When an unsupported 6-cation-layer Hf0.5Zr0.5O2 (001) slab cleaved from the monoclinic P21/c phase (Hf/Zr in alternate layers, double-sided adsorption, 4 H2O per side, cell area 27 Å²) is calculated with r2SCAN+rVV10 (remark: not checked against measurements; some molecules are loosely bound and turn easily; sensitive to the arrangement of H), the mean Bader charge of H2O bound to 1 cation (at the face with the lower vacuum level) is 0.01 e.